Compound & Symmetry & System & Theory & Volume [Å³ per atom] \\
\hline
Al3Ni2Ru & P-3m1 & biaxial ε_∥ = +0.75%, (11-20) plane & r2SCAN & 12.4 \\